PBE+D3(BJ) predicts that the (110) facet of zinc-blende aluminum arsenide (8.1 Å film) has an E_surf of 0.94 J/m2.
MS2 predicts that the (11-20) facet of MgGaAlO4 in R3m, rhombohedral (4.7 Å film) (remark: doubtful: it includes the strain energy of another functional's geometry) has an E_surf of 0.95 J/m2.
PET-OMat-S (machine-learned potential) predicts that the (10-10) surface of w-BN in P63mc (11.1 Å film) has an E_surf of 2.06 J/m2.
WC gives the (111) facet of OsRb2Br6 in Fm-3m, cubic (11.9 Å film) (remark: doubtful: it includes the strain energy of another functional's geometry) an E_surf of 0.11 J/m2.
r²SCAN gives the (10-10) surface of ZnNiTe2 in P-3m1 (14.6 Å film) (remark: doubtful: it includes the strain energy of another functional's geometry) an E_surf of 0.21 J/m2.
PET-OMat-S+D3(BJ) (machine-learned potential) predicts that the (110) facet of zinc-blende mercury sulfide (6.2 Å film) has an E_surf of 0.39 J/m2.
GGA-PBEsol predicts that the (001) facet of Ti7C2N5 in C2/m, monoclinic (13.2 Å film) has an E_surf of 2.46 J/m2.
PBE+D3 predicts that the (100) facet of BiCuOTe in P4/nmm, tetragonal (8.0 Å film) has an E_surf of 0.59 J/m2.